DFT results

When the (211) surface of BaInO3 in Pm-3m is calculated with r2SCAN, the surface energy per unit area is 0.8 J m⁻².
We ran r2SCAN on the (103) surface of Mn2Al in I4/mmm, tetragonal and found that its surface energy per unit area is 1.5 J m⁻².
We ran r2SCAN+rVV10 on the (101) surface of Tl2Hg3Te4 in C2/c and found that its surface energy per unit area is 0.3 J m⁻².
When the (11-20) surface of ScFeCo2 in R-3m is calculated with r2SCAN, the surface energy per unit area is 2.3 J m⁻².
When the (100) surface of orthorhombic magnesium germanium nitride in Pna2_1, orthorhombic is calculated with PBEsol, the surface energy per unit area is 1.8 J m⁻².
When the (010) surface of Tm2Hg in Pnma is calculated with r2SCAN+rVV10, the surface energy per unit area is 1.5 J m⁻².
When the (201) surface of Ba2TiSi2O8 in P4bm is calculated with r2SCAN (remark: may be polar), the surface energy per unit area is 1.0 J m⁻².
We ran r2SCAN on the (10-14) surface of Mn3Co4Ge in R-3m and found that its surface energy per unit area is 2.2 J m⁻².